First-principles data

Compound, Space group, Case, Theory, Distance between Te and its nearest neighbor Ge in the 0 charge state [Å], off-centre displacement of the Te atom at charge 0 [Å]
GeAsSe, "Pnna, No. 52", Te replacing Se (Te_Se), HSE06, 2.54, 0.18